Computed values

amorphous gallium zinc oxide with an atomic Ga:Zn ratio of 1:2, Zn atom (bonded to 3 O; to 4 O without the defect; 2.55 Å from the defect) at an O vacancy holding one H (charge +1; as H on metal; the missing O was bonded to 1 Ga and 2 Zn; nearest metals Ga at 1.8 Å, Zn at 1.9 Å, Zn at 2.6 Å, Zn at 3.4 Å and Ga at 3.4 Å) by LAK on r2SCAN geometries (remark: such values missed their lab check; a learned potential made the glass) -> quadrupole coupling C_Q of ⁶⁷Zn 53.3 MHz
amorphous In-Ga-Zn oxide (In:Ga:Zn = 2:1:2), Zn atom (bonded to 4 O; 3.62 Å from the defect) at an O vacancy holding one H (charge -1; as H on metal; the missing O was bonded to 1 In, 1 Ga and 1 Zn; nearest metals Ga at 1.8 Å, Zn at 1.9 Å, Zn at 2.5 Å, In at 2.7 Å and Ga at 3.6 Å) by HSE06 on r2SCAN geometries (remark: such values missed their lab check; a learned potential made the glass; it may ionize in a larger cell; metals trap two of the electrons, and in HSE06 such forms are almost never as stable as charge +1) -> quadrupole coupling C_Q of ⁶⁷Zn 20.3 MHz